{"formula": "CrB-type MoB", "case": "biaxially strained by +1.2% in the (100) plane", "xc": "PBEsol", "minimum optical phonon frequency ω_min at the Γ point (imaginary modes negative) [cm⁻¹]": 202.9}
{"formula": "Sc2YAl2N5", "sg": "R3m, no. 160", "xc": "r2SCAN", "minimum optical phonon frequency ω_min at the Γ point (imaginary modes negative) [cm⁻¹]": 113.2}
{"formula": "NbCu2Al", "sg": "P4mm, no. 99", "xc": "LDA", "mean atomic volume [Å3/atom]": 13}
{"formula": "PtZnGe4N4", "sg": "P4_2/mcm, no. 132", "xc": "r2SCAN", "minimum optical phonon frequency ω_min at the Γ point (imaginary modes negative) [cm⁻¹]": -94.60, "⟨ε_∞⟩": 4.572, "orientationally averaged refractive index in the long-wavelength limit": 2.138}